DFT results

[r2SCAN meta-GGA] YMg5Pt6 (P2/m): volume = 16.5 Å³ per atom
[r2SCAN meta-GGA] Au₄Ba₂BiSn₃ (P4̄m2): mean Bader charge (Ba) = 1.34 e, mean Bader charge (Au) = -0.92 e, mean Bader charge (Sn) = 0.30 e, mean Bader charge (Bi) = 0.11 e